formula, system, functional, remark, reaction energy of the ligand's uptake [eV]
AlOF in the amorphous phase, "reaction Al* + F* + SiBr4(g) → AlBr* + SiFBr3(g) at a top Al atom (originally bonded to 4 F and 2 O), after surface restructuring, in a cell of 1.39 nm²", RPBE//r2SCAN+rVV10, not checked against measurements; one site of one small amorphous model, 0.03
LaCl3(10-10), "reaction La(py)* + pyridine(g) → La(py)2* (py = pyridine) at a top La atom (originally bonded to 8 Cl), 1.96 nm² cell", HSE06-D3(BJ)//r2SCAN+rVV10, not checked against measurements; a state may be metastable, -0.53
"amorphous-phase Al2O3, θ(F) = 7.2 nm⁻²", "reaction Al* + pyridine(g) → Al(py)* (py = pyridine) at a top Al atom (originally bonded to 2 O and 2 F), surface unit cell of 1.11 nm²", rev-vdW-DF2//r2SCAN+rVV10, "not checked against measurements; one patch of a glass that a learned potential made; the surface is metastable, as it has a lower form", -1.79
HfF4(100), "reaction Hf(acac)3* + F* + Hacac(g) → Hf(acac)4* + HF(g) at a top Hf atom (originally bonded to 6 F), surface unit cell of 1.52 nm²", r2SCAN+rVV10, not checked against measurements; a state may be metastable; crowded by its periodic images, 0.76
CuCl2(001), "reaction Cu* + NMe3(g) → Cu(NMe3)* at a top Cu atom (originally bonded to 4 Cl), surface unit cell of 1.67 nm²", rev-vdW-DF2//r2SCAN+rVV10, not checked against measurements; a lower magnetic state may exist; a state may be metastable; its electronic state is in doubt, -0.42
AlF3 in the amorphous phase, "reaction AlH2* + F* + H2(g) → AlH3* + HF(g) at a top Al atom (originally bonded to 5 F), surface unit cell of 1.39 nm²", ωB97M-V//r2SCAN+rVV10, not checked against measurements; a state may be metastable; one site of one small amorphous model, 2.26
bare (110) surface of rutile SnO2, "reaction Sn(CH3COO)* + CH3COOH(g) → Sn(CH3COO)2* + H* (on O) at a top Sn atom (originally bonded to 5 O), surface unit cell of 1.29 nm²", HSE06-D3(BJ)//r2SCAN+rVV10, not checked against measurements; a state may be metastable; sensitive to the slab's thickness, -0.74
β-ZrF4 (-111) facet, "reaction Zr(CH3)2* + F* + CH4(g) → Zr(CH3)3* + HF(g) at a top Zr atom (originally bonded to 6 F), surface unit cell of 1.80 nm²", rev-vdW-DF2//r2SCAN+rVV10, not checked against measurements, 2.68
MgCl2(10-14), "reaction Mg* + Cl* + HNMe2(g) → Mg(NMe2)* + HCl(g) at a top Mg atom (originally bonded to 5 Cl), surface unit cell of 1.56 nm²", r2SCAN+rVV10, not checked against measurements, 1.15
fluorine-terminated bixbyite-type In2O3(111) with a F surface density of 3.4 nm⁻², "reaction In(Me2amd)* + F* + H(Me2amd)(g) → In(Me2amd)2* + HF(g) (Me2amd = N,N'-dimethylacetamidinate) at a top In atom (originally bonded to 3 O and 3 F), surface unit cell of 1.78 nm²", r2SCAN+rVV10, not checked against measurements; a state may be metastable, 0.57
"ScF3(100), fivefold site", "reaction Sc* + F* + C2H6(g) → Sc(C2H5)* + HF(g) at a top Sc atom (originally bonded to 5 F), surface unit cell of 1.62 nm²", ωB97M-V//r2SCAN+rVV10, not checked against measurements, 2.91
fluorinated monoclinic HfO2(-111) surface at a F coverage of 18.3 nm⁻², "reaction Hf(NMe2)2* + F* + HNMe2(g) → Hf(NMe2)3* + HF(g) at a top Hf atom (originally bonded to already come out onto the surface, 6.3 Å from its site, and has 6 F), after surface restructuring, in a cell of 1.31 nm²", rev-vdW-DF2//r2SCAN+rVV10, "not checked against measurements; the surface has many rebuilt forms, and lower ones may exist; the surface is metastable, as it has a lower form", 0.99
"amorphous-phase HfO2, θ(F) = 6.7 nm⁻²", "reaction Hf* + F* + Hhfac(g) → Hf(hfac)* + HF(g) at a top Hf atom (originally bonded to 5 F and 1 O), surface unit cell of 1.19 nm²", r2SCAN+rVV10, "not checked against measurements; a state may be metastable; one patch of a glass that a learned potential made; the surface is metastable, as it has a lower form", -0.56
fluorine-passivated wurtzite ZnO(10-10) with 11.9 fluorine atoms per nm², "reaction Zn(SCH3)* + F* + CH3SH(g) → Zn(SCH3)2* + HF(g) at a top Zn atom (originally bonded to 4 F and 1 O), surface unit cell of 1.34 nm²", HSE06-D3(BJ)//r2SCAN+rVV10, "not checked against measurements; the surface is metastable, as it has a lower form", -0.39
GaF3(01-12) surface with one added formula unit of GaF3, "reaction GaCl2* + F* + SiCl4(g) → GaCl3* + SiFCl3(g) at the added Ga atom (originally bonded to 6 F), surface unit cell of 2.01 nm²", RPBE//r2SCAN+rVV10, not checked against measurements, -0.46
amorphous SiO2 with 1.4 free OH per nm², "reaction Si* + CH3OH(g) → Si(OCH3)* + H* (on O) at a top Si atom (originally bonded to 4 O), 1.45 nm² cell", rev-vdW-DF2//r2SCAN+rVV10, "not checked against measurements; one patch of a glass that a learned potential made; the site is in a strained three-membered ring; the surface is metastable, as it has a lower form", -1.69
bare MgO(100), "reaction Mg* + iPrOH(g) → Mg(OiPr)* + H* (on O) at a top Mg atom (originally bonded to 5 O), 1.41 nm² cell", ωB97M-V//r2SCAN+rVV10, not checked against measurements; a state may be metastable, 0.35
SnF4(001), "reaction Sn* + F* + Hacac(g) → Sn(acac)* + HF(g) at a top Sn atom (originally bonded to 6 F), surface unit cell of 1.65 nm²", HSE06-D3(BJ)//r2SCAN+rVV10, not checked against measurements, -0.53
"fluorinated β-Ga2O3(010), with 11.6 F per nm²", "reaction Ga* + PEt3(g) → Ga(PEt3)* at a top Ga atom (originally bonded to 3 F and 2 O), 1.37 nm² cell", HSE06-D3(BJ)//r2SCAN+rVV10, "not checked against measurements; the surface is metastable, as it has a lower form", -2.68
LiF(100), "reaction Li* + F* + HNMe2(g) → Li(NMe2)* + HF(g) at a top Li atom (originally bonded to 5 F), surface unit cell of 1.18 nm²", HSE06-D3(BJ)//r2SCAN+rVV10, not checked against measurements, 2.78
NiCl2(10-14) with one added NiCl2 unit, "reaction Ni* + CO(g) → Ni(CO)* at the added Ni atom (originally bonded to 4 Cl), 1.44 nm² cell", HSE06-D3(BJ)//r2SCAN+rVV10, not checked against measurements; another spin state is close in energy, -0.83
"Y2O3 (bixbyite), (111) surface, no adsorbates", "reaction Y(HCOO)* + HCOOH(g) → Y(HCOO)2* + H* (on O) at a top Y atom (originally bonded to 5 O), surface unit cell of 1.94 nm²", rev-vdW-DF2//r2SCAN+rVV10, not checked against measurements; a state may be metastable, -2.05
LaF3(0001), "reaction LaI* + F* + SiI4(g) → LaI2* + SiFI3(g) at a top La atom (originally bonded to 9 F), surface unit cell of 1.33 nm²", rev-vdW-DF2//r2SCAN+rVV10, not checked against measurements, -0.54
bare anatase TiO2(101), "reaction Ti(hfac)* + Hhfac(g) → Ti(hfac)2* + H* (on O) at a top Ti atom (originally bonded to 5 O), 1.55 nm² cell", ωB97M-V//r2SCAN+rVV10, not checked against measurements; a state may be metastable; crowded by its periodic images, -0.45
adsorbate-free m-ZrO2(-111), "reaction Zr* + CH3COOH(g) → Zr(CH3COO)* + H* (on O) at a top Zr atom (originally bonded to 6 O), surface unit cell of 1.33 nm²", r2SCAN+rVV10, not checked against measurements, -2.80
Mo(110) carrying one adatom, "reaction Mo(CO)5* + CO(g) → Mo(CO)6* at the added Mo atom (originally bonded to 4 Mo), surface unit cell of 1.75 nm²", RPBE//r2SCAN+rVV10, not checked against measurements; a ligand lies nearer to the terrace than to the adatom; a state may be metastable, 0.05
HfOF2 in the amorphous phase, "reaction HfBr* + F* + SiBr4(g) → HfBr2* + SiFBr3(g) at a top Hf atom (originally bonded to 6 F), surface unit cell of 1.39 nm²", RPBE//r2SCAN+rVV10, not checked against measurements; one site of one small amorphous model, 0.24
InF3(01-12), "reaction In* + CO(g) → In(CO)* at a top In atom (originally bonded to 6 F), surface unit cell of 1.17 nm²", rev-vdW-DF2//r2SCAN+rVV10, not checked against measurements, -0.24
Ru(0001) carrying one adatom, "reaction Ru(HCOO)2* + HCOOH(g) → Ru(HCOO)3* + 0.5 H2(g) at the added Ru atom (originally bonded to 3 Ru), surface unit cell of 1.57 nm²", RPBE//r2SCAN+rVV10, not checked against measurements; a state may be metastable; its electronic state is in doubt, 0.07
"GaN(0001), with three F for every four top Ga atoms", "reaction Ga(CH3)* + F* + CH4(g) → Ga(CH3)2* + HF(g) at a top Ga atom (originally bonded to 3 N and 3 F), surface unit cell of 1.40 nm²", RPBE//r2SCAN+rVV10, not checked against measurements; a state may be metastable; the polar slab has an unscreened field, 2.96